Calculated properties

| Compound | Space group | Method | Remark | ΔHf [eV per atom] |
|---|---|---|---|---|
| SrCaMn4Ge4 | Cmmm | PET-OMat-S (machine-learned potential) | - | -0.3 |
| AlCuAu2 | P4/mmm, No. 123 | r2SCAN | - | -0.2 |
| Zn3MgSe3Te | Amm2, No. 38 | r2SCAN | - | -0.9 |
| LiAuK2S2 | C2/m, No. 12 | WC | doubtful: it includes the strain energy of another functional's geometry | -0.9 |
| Be2CaBa3N4 | Amm2, No. 38 | HSE06 | - | -0.7 |
| Zn2Pb3STe4 | Cm, No. 8 | vdW-DF3-opt1 | doubtful: it includes the strain energy of another functional's geometry | -0.3 |
| YCu2ScO4 | P-3m1, No. 164 | r2SCAN+D3(BJ)-ATM | - | -2.6 |
| SnBaN2 | P4/nmm, No. 129 | MS1 | - | -0.2 |
| NiIrSrB2 | I-4m2, No. 119 | MACE-MPA-0 (machine-learned potential) | - | -0.4 |
| MgCaRb2As2 | P-4m2, No. 115 | SOGGA | - | -0.7 |
| Ge4RuP4 | P1, No. 1 | LAK | doubtful: it includes the strain energy of another functional's geometry | -0.2 |
| V2GeSn | Pmm2 | SOGGA11 | - | 0.0 |
| GaAl4N2As3 | I-4m2 | SG4 | - | -0.4 |
| BeZn3S2Se2 | Pm | PET-MAD-S 1.6 (machine-learned potential) | - | -0.9 |
| TaTiN2 | Pmmn, No. 59 | PET-OMat-S (machine-learned potential) | - | -1.4 |
| SnGe7 | I-42m | r2SCAN+SOC | doubtful: it includes the strain energy of another functional's geometry | 0.0 |